{"compound": "In3GaP3Sb", "space_group": "Pm", "system": "neutral Sb-on-In antisite (next to 3 P and 1 Sb), 32-atom cell", "method": "PBE+D3(BJ)", "remark": "doubtful", "net spin magnetic moment per cell [μ_B]": 0.163, "largest single-site spin moment (m_max) [μ_B]": 0.069}
{"compound": "In2PAs", "space_group": "P3m1", "system": "Si substituting for As (site 3 of 3), 8.33% Si", "method": "DFT (r2SCAN)", "remark": "doubtful: the moment doesn't fit the electron count, so bands are partly filled on this k-mesh", "net spin magnetic moment per cell [μ_B]": 0.556, "largest single-site spin moment (m_max) [μ_B]": 0.089}
{"compound": "Bi2Sb2SeSTe4", "system": "Sn incorporated on the Sb sublattice (Sn_Sb) (site 2 of 2) in a sheet, sublattice concentration 1/4", "method": "DFT (PBEsol)", "remark": "doubtful", "net spin magnetic moment per cell [μ_B]": 0.000, "largest single-site spin moment (m_max) [μ_B]": 0.000}
{"compound": "InGaS3", "space_group": "R3c", "system": "neutral In vacancy, 30-atom cell", "method": "DFT (r2SCAN)", "remark": "doubtful", "net spin magnetic moment per cell [μ_B]": 3}
{"compound": "MnCr2O4", "space_group": "I41md", "system": "neutral Mn on the Cr site (Mn_Cr), 28-atom simulation cell", "method": "DFT-LDA", "net spin magnetic moment per cell [μ_B]": 1, "largest single-site spin moment (m_max) [μ_B]": 4.246}
{"compound": "β-K2CO3", "space_group": "C2/c", "system": "neutral Cu at an interstitial site (Cu_i), 36-atom simulation cell", "method": "DFT (r2SCAN)", "net spin magnetic moment per cell [μ_B]": 1}
{"compound": "rutile-type NiF2", "system": "neutral vacancy on the F sublattice (V_F), 24-atom simulation cell", "method": "DFT (PBE)", "remark": "doubtful: the moment doesn't fit the electron count, so bands are partly filled on this k-mesh", "net spin magnetic moment per cell [μ_B]": 0.706, "largest single-site spin moment (m_max) [μ_B]": 1.630}
{"compound": "GeSiO4", "space_group": "C2221", "system": "neutral vacancy on the Si sublattice (V_Si), 24-atom simulation cell", "method": "PBE+D3(BJ)", "net spin magnetic moment per cell [μ_B]": 4, "largest single-site spin moment (m_max) [μ_B]": 0.995}
{"compound": "β-ZrNI", "system": "neutral vacancy on the N sublattice (V_N), 24-atom simulation cell", "method": "PBE+D3(BJ)", "remark": "doubtful", "net spin magnetic moment per cell [μ_B]": 0.091, "largest single-site spin moment (m_max) [μ_B]": 0.009}
{"compound": "LuBi2O4Cl", "space_group": "P4/mmm", "system": "Ti incorporated on the Bi sublattice (Ti_Bi), with 25% titanium", "method": "DFT (PBE)", "net spin magnetic moment per cell [μ_B]": 1, "largest single-site spin moment (m_max) [μ_B]": 0.499}
{"compound": "Zn3SeTe2", "space_group": "I-4m2", "system": "Sb incorporated on the Te sublattice (Sb_Te), sublattice concentration 1/10", "method": "PBE+D3", "remark": "doubtful", "net spin magnetic moment per cell [μ_B]": 0.409, "largest single-site spin moment (m_max) [μ_B]": 0.120}
{"compound": "NaBaPdH3", "space_group": "P63/mmc", "system": "Ca incorporated on the Na sublattice (Ca_Na), sublattice concentration 1/6", "method": "revPBE", "net spin magnetic moment per cell [μ_B]": 0.994, "largest single-site spin moment (m_max) [μ_B]": 0.123}